Computed values

Crystal	Space group	System	Functional	Remark	Result
Ga5Al3Se6S2	P3m1, #156	+2% biaxial (0001) strain at constant perpendicular cell length	PBE+D3(BJ)	-	mean NN distance 2.457 Å; smallest first-neighbour distance of aluminum 2.468 Å; maximum first-shell bond length around aluminum 2.565 Å
O3Br	-	sheet	DFT (PBE)	doubtful	mean NN distance 1.708 Å
Al8P5As3	Pm	on the lattice of Ga8P5As3	DFT (PBE)	-	mean NN distance 2.401 Å; ⟨dNN⟩ (Al site, 4-fold coordination) 2.422 Å
SnPbGe2Se4	Pm, #6	+2.25% biaxial (001) strain at constant perpendicular cell length	rVV10	-	mean NN distance 2.732 Å; smallest first-neighbour distance of selenium 2.586 Å; maximum first-shell bond length around selenium 3.544 Å
HgMnSi	F-43m	on the lattice of AuMnSi	DFT (PBE)	-	mean NN distance 2.597 Å; ⟨dNN⟩ (Hg site, 8-fold coordination) 2.597 Å
ordered W0.25Mo0.75Te2	Imm2, #44	+3% biaxial (010) strain at constant perpendicular cell length	rev-vdW-DF2	-	mean NN distance 2.755 Å; smallest first-neighbour distance of molybdenum 2.754 Å; maximum first-shell bond length around molybdenum 2.758 Å
Ta2Mo2S5Se3	Pm, #6	shear strain of +4.5% between the [100] and [010] directions	PBE+D3(BJ)	-	mean NN distance 2.443 Å; smallest first-neighbour distance of tantalum 2.417 Å; maximum first-shell bond length around tantalum 2.595 Å
TiSSe	-	sheet, biaxially strained in plane by +2.4%	DFT (PBE)	-	mean NN distance 2.487 Å; thickness between the outermost atoms 2.891 Å; smallest first-neighbour distance of sulfur 2.430 Å; maximum first-shell bond length around sulfur 2.430 Å